Simulation summary

| crystal | case | method | remark | C_Q(¹⁷O) [MHz] |
|---|---|---|---|---|
| non-crystalline InGaZnO₄ formed by cooling at 270 kelvin per picosecond | O atom (bonded to 1 Ga and 2 Zn; to 1 In, 1 Ga and 1 Zn without the defect; 3.63 Å from the defect) at interstitial H (charge -1; as a hydroxyl; nearest metals Zn at 2.5 Å, Ga at 2.8 Å, In at 2.9 Å, Zn at 3.0 Å and Ga at 3.1 Å) | HSE06 on r2SCAN geometries | such values missed their lab check; a learned potential made the glass; metals trap two of the electrons, and in HSE06 such forms are almost never as stable as charge +1; includes a lasting rearrangement of the glass; the sign means little, as η is near 1 | -5.03 |